wz-ZnO with a cation-site Ca concentration of 25%, (0001)-oriented film at +1% biaxial strain, single Zn36Ca12O48 special quasirandom structure, lowest unconstrained polarization-switching path found for 48 formula units / HSE06 on r²SCAN+rVV10 geometries (remark: not checked against measurements) / switching barrier 37.0 meV per formula unit
Zn-doped polar orthorhombic ZrO2 (Pca2₁) with Zn on 3.12% of cation sites and charge-compensating vacancies on 1.56% of O sites, biaxially strained (-2%) (111) film, single Zr31ZnO63 SQS, coherent polarization reversal by exchange of the polar and nonpolar spacer layers / r²SCAN+rVV10 (remark: not checked against measurements) / switching barrier 39.0 meV per formula unit / energy of the reversed state relative to the start, with the dopants left in place 26.9 meV per formula unit / spontaneous polarization (half the charge switched along c) 54.1 μC/cm² / spontaneous polarization (normal to the film) 32.3 μC/cm²
polar o-HfO2 co-doped on the cation sublattice with Sr (6.25%) and Mo (6.25%), all stresses relaxed to zero, one SQS model Hf28Sr2Mo2O64, homogeneous (not domain-wall) switching with polar and spacer layers swapped / PBEsol (remark: not checked against measurements) / switching barrier 34.6 meV per formula unit / energy of the reversed state relative to the start, with the dopants left in place -6.0 meV per formula unit / spontaneous polarization (half the charge switched along c) 52.7 μC/cm²
polar orthorhombic (Pca21) Hf0.5Zr0.5O2 with Ba on 3.12% of the cation sites and compensating vacancies on 1.56% of the O sites, (001) film at +3% biaxial strain, one quasi-random Zr16Hf15BaO63 cell, uniform polarization reversal with oxygen crossing the cation planes, through Pbcm / HSE06 on r²SCAN+rVV10 geometries (remark: not checked against measurements) / switching barrier 198.2 meV per formula unit
orthorhombic Pca2₁ Hf0.5Zr0.5O2, (011)-oriented film at +1% biaxial strain, single Hf16Zr16O64 special quasirandom structure, lowest unconstrained polarization-switching path found for 32 formula units / HSE06 on r²SCAN+rVV10 geometries (remark: not checked against measurements; the saddle is unconfirmed) / switching barrier 30.9 meV per formula unit
polar o-HfO2 co-doped on the cation sublattice with Y (6.25%) and V (6.25%), zero stress, single Hf28Y2V2O64 SQS, lowest-energy unconstrained switching path found, 32 f.u. reversed / PBEsol (remark: not checked against measurements; the saddle is unconfirmed) / switching barrier 16.8 meV per formula unit
lithium- and indium-codoped wurtzite ZnO, with 25% and 25% of cation sites occupied, respectively, zero stress, single Zn24Li12In12O48 SQS, lowest-energy unconstrained switching path found, 48 f.u. reversed / LDA (remark: not checked against measurements) / switching barrier 26.4 meV per formula unit
polar orthorhombic (Pca21) ZrO2 with La on 6.25% of the cation sites and H on 3.12% of the anion sites, all stresses relaxed to zero, one SQS model Zr30La2O62H2, homogeneous (not domain-wall) switching with polar and spacer layers swapped / LDA (remark: not checked against measurements) / switching barrier 54.6 meV per formula unit / energy of the reversed state relative to the start, with the dopants left in place 34.2 meV per formula unit / spontaneous polarization (half the charge switched along c) 52.2 μC/cm²
Sc-doped polar orthorhombic HfO2 (Pca2₁) with Sc on 12.5% of cation sites and charge-compensating vacancies on 3.12% of O sites, biaxially strained (0%) (111) film, single Hf28Sc4O62 SQS, coherent polarization reversal, O-crossing path through Pbcm (cation planes traversed) / HSE06 on r²SCAN+rVV10 geometries (remark: not checked against measurements) / switching barrier 184.2 meV per formula unit
wurtzite AlN with Be on 8.33% of the cation sites and Ge on 8.33% of the cation sites, stress-free, one quasi-random Al40Be4Ge4N48 cell, uniform polarization reversal through the layered hexagonal structure / r2SCAN (remark: not checked against measurements) / switching barrier 266.2 meV per formula unit / energy of the reversed state relative to the start, with the dopants left in place 0.0 meV per formula unit / spontaneous polarization (half the charge switched along c) 136.8 μC/cm²
polar o-ZrO2 co-doped on the cation sublattice with Ba (6.25%) and W (6.25%), zero stress, one Zr28Ba2W2O64 SQS supercell, coherent switching, oxygen moving across the cation planes, Pbcm pathway / LDA (remark: not checked against measurements) / switching barrier 103.2 meV per formula unit / energy of the reversed state relative to the start, with the dopants left in place 0.1 meV per formula unit / spontaneous polarization (half the charge switched along c) 70.0 μC/cm²
wurtzite GaN with In on 16.7% of the cation sites, (0001) film at +2% biaxial strain, one quasi-random Ga40In8N48 cell, lowest unconstrained path found for polarization reversal in 48 formula units / LDA (remark: not checked against measurements) / switching barrier 107.0 meV per formula unit